Computed values

GaAlB2N4 (Cm, no. 8)
functional: SevenNet-0 (machine-learned potential)
formation energy from the elements: -0.79 eV/atom